Computed values

With DFT (r2SCAN), we obtain for an O atom (bonded to 2 Ga and 1 Zn; 2.81 Å from the defect) at interstitial H (charge -1; as H on metal; nearest metals Ga at 1.6 Å, Zn at 3.1 Å, Zn at 3.2 Å, Ga at 3.2 Å and Zn at 3.3 Å) in low-density amorphous structure of InGaZnO4 at 5.24 grams per cubic centimetre (remark: not checked against measurements; a learned potential made the glass; usually not the lowest form at this charge; without the cell's charged background, about 0.2 eV higher per unit of positive charge; with the core hole its sign may differ) an initial-state chemical shift of the O 1s binding energy from its mean in the defect-free film of 0.04 eV and an initial-state O 1s core-level binding energy shift relative to the same atom in the defect-free structure of -0.13 eV.
With RPBE//rev-vdW-DF2, we obtain for cyclo[C(CH)CHCHCHCH]_ads → cyclo[C(C)CHCHCHCH]_ads + H_ads at the ruthenium (0001) surface an energy barrier for the surface reaction from the adsorbed initial state of 0.40 eV.